DFT results

monoclinic strontium calcium tin oxide (Sr3CaSn4O12) (space group #6), neutral oxygen-site vacancy (site 2 of 8), simulation box of 40 atoms by PBEsol0+SOC → calculated maximum gap around the Fermi energy 2.445 eV, calculated HOMO-LUMO energy gap ΔEHL 2.445 eV
rhombohedral Li2PbGeCl6 (space group #146), zinc atom occupying a lithium lattice site (site 1 of 2), 1 out of 6 by DFT (r2SCAN) → energy of substitution 3.68 eV
tetragonal palladium zinc tin germanide (Pd4Zn2SnGe) (space group #123), neutral zinc-site vacancy (8-fold site), simulation box of 32 atoms by vdW-DF2 → average DOS within approximately ±0.4 eV of the Fermi level 0.432 states/eV per atom
monoclinic BiSO3F(001) surface (space group #11), film 12.9 angstroms in thickness by DFT (PBEsol) → mean nearest-neighbour distance 1.780 Å, slab thickness d between the centres of the outermost atoms 12.07 Å, min. internuclear distance 1.458 Å
tetragonal Ba2Ag3GaSn4 intermetallic (space group #115), cadmium atom occupying a silver lattice site (4-fold site), 1 out of 12 by DFT (PBEsol) → average DOS within approximately ±0.4 eV of the Fermi level 0.380 states/eV per atom
monoclinic LuOCl (space group #12) by rev-vdW-DF2 → lattice parameter along the a axis 6.416 Å, lattice parameter b 3.704 Å, length of lattice vector c 9.476 Å, ρ 6.855 g cm⁻³, mean nearest-neighbour distance 2.390 Å, average distance d_avg from Lu to the 4 nearest atoms 2.222 Å
orthorhombic zirconium molybdenum vanadium sulfide (ZrMo2VS8) (space group #25) by rVV10 → average DOS within approximately ±0.4 eV of the Fermi level 0.579 states/eV per atom
hexagonal titanium germanide (Ti2Ge) (space group #194) by PET-MAD-S 1.6 (machine-learned potential) → E_f -0.63 eV/atom
alpha2-Ti3Al, nickel atom occupying a titanium lattice site, 1 out of 18 by DFT (PBEsol) → calculated HOMO-LUMO energy gap ΔEHL 0.000 eV
monoclinic copper cadmium gallium sulfide (CuCdGaS3) (space group #8), (010) slab, film 7.7 angstroms in thickness by HSE12s → calculated Eg^dir 2.628 eV
rhombohedral TiIr2RhAl4 intermetallic (space group #166) by DFT (r2SCAN) (remark: not the ground state) → mean atomic volume 13.9 Å³ per atom
tetragonal Zr4NiCu intermetallic (space group #124), (101) slab, film 6.0 angstroms in thickness by hybrid DFT (HSE06) → average DOS within approximately ±0.2 eV of the Fermi level 0.857 states/eV per atom
MgYPt2 (space group P4/mmm) by DFT (PBEsol) → E_f -0.97 eV/atom
8H-SiC (space group #186), iridium atom occupying a silicon lattice site (site 3 of 4), 12.5% Ir substitution by TPSS (remark: doubtful) → total magnetization of the cell 0.002 Bohr magnetons, largest local magnetic moment (spin contribution) 0.001 Bohr magnetons
TaNi6Cu5 (space group P2/m) by HSEsol → calculated energy gap 0.00 eV
rhombohedral sodium cadmium phosphide (NaCd4P3) (space group #166), (11-20) slab, film 6.5 angstroms in thickness by DFT (r2SCAN) → E_vac − E_CBM 4.52 eV